Crystal	Symmetry	System	Theory	Remark	Substitutional energy [eV]
PdSbSe	P213	P substituting for Se, 1 in 8	PET-OMAD-S (machine-learned potential)	-	0.29
GeSi2N4	Pm	In(Ge) defect (site 1 of 2), 1 out of 4	DFT (LDA)	doubtful: it includes the strain energy of another functional's geometry	3.24
YRu3B2	Cmmm	Zr substituting for Y, under -1.6% of biaxial strain in the (10-10) plane, 1 in 6	DFT (LDA)	-	0.02
GaAlSbBi	R3m	Si substituting for Sb, 1 in 7	DFT (LDA)	doubtful	0.66